HSE06+D3(BJ) run on Bi3Ba2SbO8 in Cm (remark: doubtful: it includes the strain energy of another functional's geometry) finished: E_mix (ref. BaBi2O4 and BaSb2O4, both C2/m) = 1.245 meV/atom